DFT results

Ca(Sb) in stibnite antimony(III) sulfide (at the 4c position, 6 × S at ⟨d⟩ = 2.84 Å, Δμ = 0 for every species exchanged, relative to its elemental phase) was studied in rev-vdW-DF2 with HSE06 band edges (remark: a lower state may be missing; not checked against measurements), where its formation energy (EF = Eg/2) equals -3.70 eV and its defect charge state q (EF at midgap) equals -1 e.
Within rev-vdW-DF2 with HSE06 band edges, a bromine dopant on an arsenic site in tetragonal Al₂SbAs in P4̄m2 (atomically ordered alloy, each species in equilibrium with its pure elemental phase) (remark: not checked against measurements) is found to have a formation energy (EF = Eg/2) of 1.17 eV and a defect charge state q (EF at midgap) of 2 e.
As(i) in ordered Ga0.75Al0.25P in P-43m, No. 215 (ordered alloy, chemical potentials referenced to the elemental phases) was studied in hybrid DFT (HSE06) (remark: a lower state may be missing; the guest may have taken a host atom's site; not checked against measurements), where its formation energy (EF = Eg/2) equals 3.95 eV, its defect charge state q (EF at midgap) equals 1 e and its formation energy (charge +1, Fermi level at VBM) equals 2.81 eV.
Co(Zr) in ordered Hf0.5Zr0.5O2 in P-1, No. 2 (ordered alloy, chemical potentials referenced to the elemental phases) was studied in r2SCAN with HSE06 band edges (remark: not checked against measurements), where its formation energy (EF = Eg/2) equals 8.46 eV and its defect charge state q (EF at midgap) equals -2 e.
Pd(i) in Al7BN8 in Cm, No. 8 (ordered alloy, chemical potentials referenced to the elemental phases) was studied in hybrid DFT (HSE06) (remark: a lower state may be missing; a hybrid suits this metal reservoir poorly; not checked against measurements), where its formation energy (EF = Eg/2) equals 2.87 eV, its defect charge state q (EF at midgap) equals 0.00 e, its formation energy (charge +4, Fermi level at VBM) equals 0.43 eV, its formation energy (charge +2, Fermi level at VBM) equals 0.68 eV, its formation energy (charge +1, Fermi level at VBM) equals 1.39 eV and its formation energy (charge 0, Fermi level at VBM) equals 2.87 eV.
P(i) in BiSbTe3 in P2/m, No. 10 (ordered alloy, under the most favorable growth conditions for the defect, Δμ_P = 0 eV relative to the elemental phase) was studied in r2SCAN+rVV10 with HSE06 band edges (remark: an unsure finite-size correction; a lower state may be missing; not checked against measurements), where its formation energy (EF = Eg/2) equals 1.95 eV.
Within rev-vdW-DF2 with HSE06 band edges, Rh(Zn) in ordered Mg0.5Zn0.5Se in P-4m2, No. 115 (ordered alloy, chemical potentials referenced to the elemental phases) (remark: not checked against measurements) is found to have a formation energy (EF = Eg/2) of 2.89 eV and a defect charge state q (EF at midgap) of 0.00 e.
Within r2SCAN+rVV10 with HSE06 band edges, Ir(Mg) in ordered Mg0.75Cd0.25Te in P-43m, No. 215 (ordered alloy, chemical potentials referenced to the elemental phases) (remark: not checked against measurements) is found to have a formation energy (EF = Eg/2) of 4.36 eV and a defect charge state q (EF at midgap) of 0.00 e.
Cu on Zn's site in MgZn7Se8 in F-43m (an ordered alloy, on the 4b site with 4 Se neighbours at a mean 2.47 Å, with the pure elements as reservoirs) was studied in r2SCAN with HSE06 band edges (remark: not checked against measurements), where its formation energy (EF = Eg/2) equals 1.59 eV and its defect charge state q (EF at midgap) equals -1 e.
Within hybrid DFT (HSE06), Pb(Ti) in tetragonal barium titanium oxide (Δμi = 0 for all elements, relative to the elemental phases) (remark: the perfect host is probably unstable at 0 K; a hybrid suits this metal reservoir poorly; not checked against measurements) is found to have a formation energy (EF = Eg/2) of 7.95 eV, a defect charge state q (EF at midgap) of 0.00 e, a formation energy (charge 0, Fermi level at VBM) of 7.95 eV and a formation energy (charge -2, Fermi level at VBM) of 12.93 eV.
Cu(Ti) in ordered PbZr0.5Ti0.5O3 in R3m, No. 160 (Δμi = 0 for all elements, relative to the elemental phases) was studied in hybrid DFT (HSE06) (remark: a hybrid suits this metal reservoir poorly; not checked against measurements), where its formation energy (EF = Eg/2) equals 7.77 eV, its defect charge state q (EF at midgap) equals -2 e, its formation energy (charge +1, Fermi level at VBM) equals 10.29 eV, its formation energy (charge -1, Fermi level at VBM) equals 10.87 eV, its formation energy (charge -2, Fermi level at VBM) equals 11.69 eV and its formation energy (charge -3, Fermi level at VBM) equals 14.30 eV.
Rh on Mo's site in 3R-MoS2 in R3m (with the pure elements as reservoirs) was studied in hybrid DFT (HSE06) (remark: a hybrid suits this metal reservoir poorly; not checked against measurements), where its formation energy (EF = Eg/2) equals 3.88 eV, its defect charge state q (EF at midgap) equals -1 e, its formation energy (charge +1, Fermi level at VBM) equals 3.64 eV, its formation energy (charge 0, Fermi level at VBM) equals 3.93 eV, its formation energy (charge -1, Fermi level at VBM) equals 4.53 eV and its formation energy (charge -2, Fermi level at VBM) equals 5.68 eV.
Within r2SCAN with HSE06 band edges, Sn(C) in silicon carbodiimide nitride in Aea2, No. 41 (Δμi = 0 for all elements, relative to the elemental phases) (remark: not converged with the cell's size; not checked against measurements) is found to have a formation energy (EF = Eg/2) of 4.19 eV and a defect charge state q (EF at midgap) of -1 e.
Within rev-vdW-DF2 with HSE06 band edges, interstitial C in zinc-blende ZnS in F-43m (with the pure elements as reservoirs) (remark: a lower state may be missing; not checked against measurements) is found to have a formation energy (EF = Eg/2) of 5.46 eV and a defect charge state q (EF at midgap) of 0.00 e.
Within hybrid DFT (HSE06), Be on Ta's site in ferroelectric LiTaO3 in R3c (with the pure elements as reservoirs) (remark: a hybrid suits this metal reservoir poorly; not checked against measurements) is found to have a formation energy (EF = Eg/2) of 6.45 eV, a defect charge state q (EF at midgap) of -3 e and a formation energy (charge -3, Fermi level at VBM) of 14.59 eV.
K(i) in FeSi-type ruthenium monosilicide (Δμi = 0 for all elements, relative to the elemental phases) was studied in rev-vdW-DF2 with HSE06 band edges (remark: an unsure finite-size correction; a lower state may be missing; the guest may have taken a host atom's site; not checked against measurements), where its formation energy (EF = Eg/2) equals 10.97 eV and its defect charge state q (EF at midgap) equals 1 e.
Within hybrid DFT (HSE06), Sc(Ti) in tetragonal perovskite lead titanium oxide (Δμi = 0 for all elements, relative to the elemental phases) (remark: a hybrid suits this metal reservoir poorly; not checked against measurements) is found to have a formation energy (EF = Eg/2) of -0.06 eV, a defect charge state q (EF at midgap) of -1 e and a formation energy (charge -1, Fermi level at VBM) of 1.50 eV.
Ca on Si's site in ZrSiO4 in I41/amd (with the pure elements as reservoirs) was studied in r2SCAN with HSE06 band edges (remark: not converged with the cell's size; not checked against measurements), where its formation energy (EF = Eg/2) equals 5.40 eV and its defect charge state q (EF at midgap) equals -2 e.
Within r2SCAN with HSE06 band edges, Ce(Zn) in ordered ZnSe0.25S0.75 in P-43m, No. 215 (ordered alloy, chemical potentials referenced to the elemental phases) (remark: not checked against measurements) is found to have a formation energy (EF = Eg/2) of -1.51 eV and a defect charge state q (EF at midgap) of 1 e.